Computed values

We ran PBEsol on AgBiSn [P42/mmc] and found that its average volume per atom is 26.6 Å^3/atom.

We ran SevenNet-0 (machine-learned potential) on S2Sc4Te [Cmcm] (+1.5% biaxial strain in the (010) plane) and found that its average volume per atom is 20.5 Å^3/atom.